DFT results

trigonal ZrWN [P31m]
functional: MACE-MPA-0 (machine-learned potential)
ΔHf: -0.70 eV atom⁻¹

orthorhombic Cs4AgI3 [Cmmm]
functional: r2SCAN meta-GGA
V/N: 58.3 Å^3/atom